Simulation summary

- Fe₃Ni₃Si₂ (space group Pmmm), (100) plane strained biaxially by +1%: PBE lattice constant a 3.395 angstrom, unit-cell parameter b 3.676 angstrom, unit-cell edge length c 7.184 angstrom, mass density 7.404 g/cm³, avg. NN distance r_NN 2.462 angstrom, minimum distance from Fe to its nearest neighbors 2.454 angstrom
- NbPtS₄, atomically thin sheet: PBE lattice constant a 3.528 angstrom, unit-cell parameter b 6.032 angstrom, avg. NN distance r_NN 2.435 angstrom, vertical height h between the lowest and highest atoms 2.852 angstrom, minimum distance from Nb to its nearest neighbors 2.464 angstrom, largest Nb–ligand distance in the first coordination shell 2.499 angstrom
- GdCo4B4 (space group P42/nmc), -1.2% uniaxial strain along [110]: PBE lattice constant a 4.997 angstrom, unit-cell edge length c 7.020 angstrom, mass density 8.268 g/cm³, avg. NN distance r_NN 1.996 angstrom, minimum distance from Co to its nearest neighbors 2.034 angstrom, largest Co–ligand distance in the first coordination shell 2.116 angstrom [experiment: unstrained GdCo4B4 (P42/nmc): a = 5.043, c = 7.049 Å (298 K)]
- cristobalite-type BPO4 (space group I-4): PBE lattice constant a 4.440 angstrom, unit-cell edge length c 6.711 angstrom, mass density 2.656 g/cm³, avg. NN distance r_NN 1.485 angstrom, minimum distance from O to its nearest neighbors 1.473 angstrom, largest O–ligand distance in the first coordination shell 1.543 angstrom [experiment: a = 4.332, c = 6.64 Å (high-cristobalite type, X-ray diffraction), density = 2.807 g/cm³ (tetragonal, X-ray density, hydrothermally grown)]
- Sn2SiGe3 (space group Imm2), -1% biaxial strain in the (001) plane: PBEsol lattice constant a 4.130 angstrom, unit-cell parameter b 4.149 angstrom, unit-cell edge length c 18.02 angstrom, mass density 5.201 g/cm³, avg. NN distance r_NN 2.509 angstrom, minimum distance from Ge to its nearest neighbors 2.449 angstrom
- ZrCo6Ge6 (space group P6/mmm), +0.8% biaxial strain in the (11-20) plane: LDA lattice constant a 4.972 angstrom, unit-cell edge length c 7.674 angstrom, mass density 8.962 g/cm³, avg. NN distance r_NN 2.419 angstrom, minimum distance from Co to its nearest neighbors 2.389 angstrom, largest Co–ligand distance in the first coordination shell 2.579 angstrom [experiment: unstrained ZrCo6Ge6 (P6/mmm): a = 5.061, c = 7.808 Å (single crystal, X-ray diffraction), density = 8.45 g/cm³]
- ordered Na₀.₅Li₀.₅MnS₂ (space group Pm), (001) plane strained biaxially by -4.5%: PBE lattice constant a 6.312 angstrom, unit-cell parameter b 3.712 angstrom, unit-cell edge length c 6.777 angstrom, mass density 2.804 g/cm³, avg. NN distance r_NN 2.296 angstrom, minimum distance from Li to its nearest neighbors 2.377 angstrom
- Mn2CoO3 (space group Immm), -1.6% biaxial strain in the (001) plane: PBEsol lattice constant a 2.990 angstrom, unit-cell parameter b 4.221 angstrom, unit-cell edge length c 9.103 angstrom, mass density 6.269 g/cm³, avg. NN distance r_NN 2.106 angstrom, minimum distance from Mn to its nearest neighbors 2.101 angstrom
- In2BSb3 (space group Imm2), -2.4% uniaxial strain along [001]: r2SCAN lattice constant a 4.300 angstrom, unit-cell parameter b 13.03 angstrom, unit-cell edge length c 6.092 angstrom, mass density 5.891 g/cm³, avg. NN distance r_NN 2.479 angstrom, minimum distance from B to its nearest neighbors 2.282 angstrom
- NbZrCrN3 (space group I4mm): PBE lattice constant a 3.142 angstrom, unit-cell edge length c 13.20 angstrom, mass density 7.091 g/cm³, avg. NN distance r_NN 2.090 angstrom
- Co₃Ni₂Si₁₀ (space group C2/m), (001) plane strained biaxially by -1.5%: PBEsol lattice constant a 11.72 angstrom, unit-cell parameter b 5.243 angstrom, unit-cell edge length c 8.484 angstrom, mass density 5.131 g/cm³, avg. NN distance r_NN 2.283 angstrom, minimum distance from Co to its nearest neighbors 2.274 angstrom
- WSTe (space group P-6m2), +1% uniaxial strain parallel to [1-100]: PBE+D3(BJ) lattice constant a 3.330 angstrom, unit-cell edge length c 12.93 angstrom, mass density 9.250 g/cm³, avg. NN distance r_NN 2.569 angstrom, minimum distance from Te to its nearest neighbors 2.696 angstrom, largest Te–ligand distance in the first coordination shell 2.702 angstrom